At the r²SCAN with spin-orbit coupling level, SnHgCuAgTe4 (#82) (temperature: 300, doping: 20) shows a conductivity effective mass at an electron concentration of 10²⁰ cm⁻³ and 300 K of 0.23 mₑ and a conductivity effective mass at a hole concentration of 10²⁰ cm⁻³ and 300 K of 0.54 mₑ.